Computed values

formula  space group  system  functional  remark  result  observed
NiAs-type TiAs(10-11) slab  -  -  DFT (r2SCAN)  -  surface energy 1.52 J/m2  -
orthorhombic-I ZrO2  Pbca  (011) surface  DFT (r2SCAN)  -  surface energy 1.57 J/m2  ZrO2 (amorphous): mean surface energy = 0.5 J/m² (surface in air, drop solution calorimetry)
tetragonal W5Si3(111) slab  -  -  DFT (r2SCAN)  -  work function 4.53 eV  -
Pb15Zr16ReO48  No. 8  -  DFT (r2SCAN)  the magnetic order is undecided  net moment 0.01 μB/atom  -
Cs13Nb2In6As10  P-1  -  r2SCAN+rVV10  -  computed band gap 0.28 eV  -
Cs3Ca2F7  No. 139  -  DFT (r2SCAN)  -  energy of formation -3.60 eV/atom  -
Li2ZnGeO4  No. 7  -  DFT (r2SCAN)  -  depth of the self-trapped hole's level 1.24 eV; hole self-trapping energy 0.46 eV  -
BaZn2O3  No. 71  -  hybrid DFT (HSE06)  -  computed band gap 3.14 eV  -
Be2C  Fm-3m  -  hybrid DFT (HSE06)  -  computed least direct gap 5.14 eV  -
Ag16OsTa15O48  R-3  (11-20) surface  DFT (r2SCAN)  -  surface energy 1.26 J/m2  -
Laves phase CsBi2  Fd-3m  -  r2SCAN+rVV10  -  density 8.05 g/cm³; energy above competing phases -42 meV/atom; cohesive energy 2.36 eV/atom; states at Fermi level 0.43 per eV per atom  -
YMoON  Pnma  no spin  DFT (r2SCAN)  -  volume 12.1 Å³/atom  -
Sc4CSb2  No. 139  -  r2SCAN+rVV10  -  volume 20.7 Å³/atom  -
anti-K2NiF4-type Ca4P2O  -  -  HSE06 with spin-orbit coupling where it matters, at 300 K  -  density-of-states mass of the holes in HSE06 0.98 mₑ  -
Sr2PBr  No. 166  -  the study of doping limits (r2SCAN+rVV10, against HSE06's band edges)  -  n-type doping limit below the conduction-band bottom -0.46 eV; p-type doping limit above the valence-band top 0.48 eV; higher doping limit 0.48 eV  -
RbKSrNb6Cl18  No. 146  -  hybrid DFT (HSE06)  -  volume 25.4 Å³/atom  -